First-principles data

## B2 Ir1 Ta2 (P4/mbm), neutral iridium monovacancy (VIr), supercell of 30 atoms
DFT-PBEsol results
mean density of states in a window of roughly ±0.4 eV centred on EF: 0.455 states/eV per atom

## Pt1 Se3 Te1 Ti1 (P3m1), neutral selenium monovacancy (VSe) (site 1 of 3), supercell of 24 atoms
MS-B86bl results
remark: doubtful: the average over energy may be far from the value at the Fermi level itself, and can even change the other way
mean density of states in a window of roughly ±0.4 eV centred on EF: 0.480 states/eV per atom

## La5Ag4Al (P4/mmm), Si substituting for Al, 1 in 4
DFT-HSE06 results
mean density of states in a window of roughly ±0.4 eV centred on EF: 0.729 states/eV per atom

## N4 Nb1 Ti2 Zr1 (P4mm), tin on the titanium site (SnTi) (site 1 of 2), site fraction 1/8
r2SCAN-L results
mean density of states in a window of roughly ±0.4 eV centred on EF: 0.441 states/eV per atom

## Si10 Ta2 W3 (C2/m)
OFR2 results
mean density of states in a window of roughly ±0.4 eV centred on EF: 0.231 states/eV per atom

## Ag1 Fe2 Pd8 (C2/m)
PBEsol+SOC results
mean density of states in a window of roughly ±0.4 eV centred on EF: 0.879 states/eV per atom
maximum atom-resolved spin moment: 3.187 μB
magnitude of the largest atomic orbital magnetic moment: 0.055 μB

## Ca2IrO4 (Cmmm), neutral O vacancy (4-fold site), 28-atom cell
DFT-PBEsol results
mean density of states in a window of roughly ±0.4 eV centred on EF: 0.450 states/eV per atom

## CrSi2-type tantalum digermanide
r2SCAN+SOC results
mean density of states in a window of roughly ±0.4 eV centred on EF: 0.303 states/eV per atom

## Sn1 Ti3 (Pm-3m), arsenic on the tin site (AsSn), site fraction 1/8
DFT-r2SCAN results
mean density of states in a window of roughly ±0.4 eV centred on EF: 1.303 states/eV per atom

## Fe2GaSi (P4/mmm), Zn substituting for Si, 1 in 8
HISS results
mean density of states in a window of roughly ±0.4 eV centred on EF: 0.242 states/eV per atom
spin polarisation in the vicinity of the Fermi level: 0.90 %
maximum atom-resolved spin moment: 2.578 μB

## Ag1 In5 Ni2 Pd2 (P3m1), neutral nickel monovacancy (VNi) (site 2 of 2), supercell of 30 atoms
HISS results
mean density of states in a window of roughly ±0.4 eV centred on EF: 0.312 states/eV per atom

## MgScPd4Ga2 (P4/mmm), Ag substituting for Pd, 1 in 16
DFT-PBEsol results
mean density of states in a window of roughly ±0.4 eV centred on EF: 0.452 states/eV per atom

## enargite-type Cu3SbS4, gold on the antimony site (AuSb), site fraction 1/4
HISS results
remark: doubtful: this method may have relaxed the cell to another structure than the given one
mean density of states in a window of roughly ±0.4 eV centred on EF: 0.124 states/eV per atom

## δ′-niobium nitride (P63/mmc), silicon on the niobium site (SiNb), site fraction 1/18
DFT-HSE06 results
mean density of states in a window of roughly ±0.4 eV centred on EF: 0.172 states/eV per atom

## Cu2 Mg1 O4 (Imma)
DFT-r2SCAN results
mean density of states in a window of roughly ±0.4 eV centred on EF: 0.526 states/eV per atom
spin polarisation in the vicinity of the Fermi level: -50.31 %
maximum atom-resolved spin moment: 0.583 μB

## Ir1 La2 O2 P2 Rh1 (P-4m2)
SOGGA11 results
mean density of states in a window of roughly ±0.4 eV centred on EF: 0.448 states/eV per atom